{"compound": "In2Al3PAs4", "space_group": "Cm, no. 8", "method": "MACE-MPA-0 (machine-learned potential)", "average volume per atom [Å³ per atom]": 25.0}
{"compound": "VSnSSe3", "space_group": "Pm, no. 6", "system": "two-dimensional (2D) nanosheet, N = 2 layers", "method": "DFT-LDA", "remark": "doubtful", "work function Φ [eV]": 5.66}